Formula  Symmetry  Case  Method  Remark  Result
LaIrCoO6  P312  -  r2SCAN+rVV10  -  spin polarisation in the vicinity of the Fermi level -17.55 %; highest spin magnetic moment among all atomic sites 1.140 μB
Ti2In5  -  (100) film, about 10 Å thick, with Cd for the outermost In  GGA-PBEsol  -  spin polarisation in the vicinity of the Fermi level 10.47 %; highest spin magnetic moment among all atomic sites 1.014 μB
tetragonal Ti$_2$FeRh$_5$B$_2$  P4/mbm  neutral v$_{\mathrm{Rh}}$ center (4-fold site), calculated in a cell of 40 atoms  HSE  doubtful  spin polarisation in the vicinity of the Fermi level 3.36 %; net spin magnetic moment per cell 18.84 μB
hexagonal Sc$_3$Ir$_2$CoSn$_3$  P$\bar{6}$2m  neutral Sn$_{\mathrm{Ir}}$ center, calculated in a cell of 27 atoms  HSE12s  -  spin polarisation in the vicinity of the Fermi level -9.56 %; net spin magnetic moment per cell 2.529 μB; highest spin magnetic moment among all atomic sites 1.646 μB
RbMnVBr6  P312  neutral V interstitial, 27-atom cell  HSE  -  spin polarisation in the vicinity of the Fermi level 100 %; net spin magnetic moment per cell 26 μB; highest spin magnetic moment among all atomic sites 4.633 μB
rhombohedral TiV$_3$O$_6$  R3m  Mg$_{\mathrm{V}}$ center (site 1 of 3), 1/9 substitution  r2SCAN+rVV10  doubtful  spin polarisation in the vicinity of the Fermi level 66.83 %; net spin magnetic moment per cell 7.971 μB
rhombohedral CrRu$_2$Sn  R$\bar{3}$m  vanadium on the Cr site, 1/8 substitution  MGGAC  -  spin polarisation in the vicinity of the Fermi level 11.90 %; net spin magnetic moment per cell 2.32 μB; highest spin magnetic moment among all atomic sites 2.839 μB
cubic MnGa$_{12}$  Im$\bar{3}$  (001) face, 7.5 Å thick film  HSE12s  -  spin polarisation in the vicinity of the Fermi level -4.31 %; highest spin magnetic moment among all atomic sites 4.129 μB
hexagonal W$_3$Cr$_2$N$_5$  P$\bar{6}$m2  neutral v$_{\mathrm{Cr}}$ center, calculated in a cell of 40 atoms  r²SCAN  -  spin polarisation in the vicinity of the Fermi level 21.67 %; net spin magnetic moment per cell 12.68 μB
tetragonal Cu$_4$O$_3$  I4$_1$/amd  Mo$_{\mathrm{Cu}}$ center (2-fold site), 1/16 substitution  SOGGA  doubtful: the cells may be in different spin or electronic states, so their differences needn't come from the stated change  spin polarisation in the vicinity of the Fermi level 9.24 %; net spin magnetic moment per cell 3.277 μB
monoclinic CoCu$_5$Al$_4$  C2/m  (010) face, 7.9 Å thick film  HSE  doubtful  spin polarisation in the vicinity of the Fermi level -5.47 %
trigonal NiCu$_3$Al$_2$  P3m1  Si$_{\mathrm{Al}}$ center (site 3 of 4), 25% Si-doped  optB86b-vdW  -  spin polarisation in the vicinity of the Fermi level -8.94 %; highest spin magnetic moment among all atomic sites 0.274 μB
Fe3Ga2  R-3m  (10-11) surface, 4.2 Å film  GGA-PBEsol  doubtful  spin polarisation in the vicinity of the Fermi level -50.37 %
tetragonal Ce$_2$NiGa$_{10}$  I4/mmm  neutral Ga$_{\mathrm{i}}$ center, calculated in a cell of 26 atoms  GGA-PBEsol  doubtful  spin polarisation in the vicinity of the Fermi level 41.70 %; net spin magnetic moment per cell 2.408 μB
Fe2PtPdNi2  P4/mmm  (110) surface, 5.6 Å film  r2SCAN+rVV10  doubtful  spin polarisation in the vicinity of the Fermi level -69.24 %
monoclinic TlFeS$_2$  C2/m  neutral Tl$_{\mathrm{i}}$ center, calculated in a cell of 32 atoms  r2SCAN+rVV10  -  spin polarisation in the vicinity of the Fermi level 81.29 %; net spin magnetic moment per cell 25 μB; highest spin magnetic moment among all atomic sites 2.779 μB
inverse Heusler Fe$_2$CoAl  -  -  SOGGA  doubtful: the average over energy may be far from the value at the Fermi level itself, and can even change the other way  spin polarisation in the vicinity of the Fermi level -12.55 %
cubic CrMnRuSb  F$\bar{4}$3m  (110) face, 6.5 Å thick film  GGA-PBEsol  doubtful: the cells may be in different spin or electronic states, so their differences needn't come from the stated change  spin polarisation in the vicinity of the Fermi level 10.79 %
Co$_2$Pt  -  film with its surfaces parallel to the (001) planes, t ≈ 11 Å, outermost Co atoms replaced with Fe  r²SCAN  doubtful  spin polarisation in the vicinity of the Fermi level -67.87 %
GdAu2In  Fm-3m  (110) surface, 4.9 Å film  MS-PBEl  doubtful  spin polarisation in the vicinity of the Fermi level -2.98 %
Fe2ZnAl  I-4m2  (100) surface, 3.6 Å film  GGA-PBEsol  doubtful  spin polarisation in the vicinity of the Fermi level 9.60 %
HfTiMoCo  F-43m  neutral Ti vacancy, 32-atom cell  r²SCAN  doubtful  spin polarisation in the vicinity of the Fermi level -10.17 %; highest spin magnetic moment among all atomic sites 1.127 μB
Ti2Ni9Zn  P4/mmm  -  r²SCAN  -  spin polarisation in the vicinity of the Fermi level -40.31 %; highest spin magnetic moment among all atomic sites 0.498 μB
tetragonal Mn$_8$Co  I4/mmm  (100) face, 11.0 Å thick film  GGA-PBEsol  doubtful  spin polarisation in the vicinity of the Fermi level -4.81 %; highest spin magnetic moment among all atomic sites 2.835 μB